{"compound": "YbFe4Ge2 (100) surface", "space_group": "P42/mnm", "system": "10.6 Å film", "method": "GGA-PBEsol", "highest spin moment of any atom [μB]": 2.067}
{"compound": "Ni4ZnO5", "space_group": "C2/m", "method": "HISS", "remark": "not the ground state", "highest spin moment of any atom [μB]": 1.769}
{"compound": "CuTi2O5", "space_group": "C2/c", "method": "HLE16", "highest spin moment of any atom [μB]": 0.433}
{"compound": "bismuth manganese trioxide (001) surface", "space_group": "Pnma", "system": "10.8 Å film", "method": "r²SCAN", "highest spin moment of any atom [μB]": 3.466}
{"compound": "SrAgCrTe3 (010) surface", "space_group": "P21/m", "system": "8.4 Å film", "method": "HSEsol", "highest spin moment of any atom [μB]": 3.504}
{"compound": "ScInMnSe3 (110) surface", "space_group": "Cmcm", "system": "3.7 Å film", "method": "r²SCAN", "remark": "not the ground state", "highest spin moment of any atom [μB]": 4.170}
{"compound": "A-gadolinium sesquioxide", "method": "EV93", "highest spin moment of any atom [μB]": 6.751}
{"compound": "NaNiAsO4", "space_group": "P-1", "method": "r²SCAN", "highest spin moment of any atom [μB]": 1.689}
{"compound": "Cs3RbRhO4", "space_group": "Cm", "method": "M06-SX", "highest spin moment of any atom [μB]": 1.770, "median of the optical transition energies [eV]": 8.914}
{"compound": "zinc molybdenum oxide", "space_group": "P2/c", "system": "Ge replacing O (2-fold site), 12.5% Ge", "method": "r²SCAN", "remark": "doubtful: two programs disagree under PBEsol", "highest spin moment of any atom [μB]": 1.032}
{"compound": "La3CuO6", "space_group": "Cmc21", "method": "GGA-PBEsol", "highest spin moment of any atom [μB]": 0.786}
{"compound": "Ba2LaRuO6", "space_group": "P-1", "system": "Y replacing Ba, 1 in 6", "method": "HSE", "remark": "not the ground state; doubtful: differences from other cells or methods may come from unequal k-meshes, smearings or other settings", "highest spin moment of any atom [μB]": 1.875}
{"compound": "Cs8In4SeCl19", "space_group": "I4/mmm", "method": "AM05", "highest spin moment of any atom [μB]": 0.472}
{"compound": "KMnSbI6 (11-20) surface", "space_group": "P312", "system": "7.6 Å film", "method": "HISS", "remark": "doubtful: the result may have an error that comes from the set-up or the analysis", "highest spin moment of any atom [μB]": 4.651}
{"compound": "Na2UI6", "space_group": "R-3", "system": "two-dimensional structure, 1 layer", "method": "TASK", "highest spin moment of any atom [μB]": 2.274}
{"compound": "Ca4In8O15N", "space_group": "P1", "method": "SOGGA11", "highest spin moment of any atom [μB]": 0.469}